Compound  Case  Theory  Remark  Gibbs energy of reaction at 25 °C [kJ/mol]
aqueous reaction with reactants HF and SiH₂(OH)(SiH₂OH) and products SiH₂F(OH) and SiH₃(OH)  un-ionized molecules at 1 M in pure water, without explicit solvation  DLPNO-CCSD(T)/CBS//B3LYP-D4 plus ωB97M-V/SMD solvation  checked against only a few measurements; the continuum hydrates HF too weakly  -158.5